formula; case; functional; remark; log10 of the defect's diffusivity in cm²/s (charge +1, at 100 °C); log10 of the defect's diffusivity in cm²/s (charge +1, at 200 °C); log10 of the defect's diffusivity in cm²/s (charge +1, at 300 °C); log10 of the defect's diffusivity in cm²/s (charge +1, at 400 °C)
hydrogen interstitial (H_i) in a-InGaZnO4 quenched at a rate of 270 K/ps; realization no. 1 of the 168-atom cell; HSE06 (relaxed in HSE06) + transition-state theory with r2SCAN prefactors; "a learned potential made the glass; the activation energy is too high, to judge by measurements"; -19.1; -15.2; -12.7; -10.9